First-principles data

[r²SCAN+U] Ca2CrO4 (space group C2): average atomic basin volume of calcium from Bader analysis = 11.6 Å³, average atomic basin volume of chromium from Bader analysis = 6.5 Å³, average atomic basin volume of oxygen from Bader analysis = 13.0 Å³
[r²SCAN] orthorhombic Fe3B (space group Pnma): average atomic basin volume of iron from Bader analysis = 10.3 Å³, average atomic basin volume of boron from Bader analysis = 8.7 Å³